With r2SCAN+rVV10, we obtain for an ordered ZnTe0.5S0.5(100) slab [Pna2_1] a specific surface energy of 0.48 J/m2.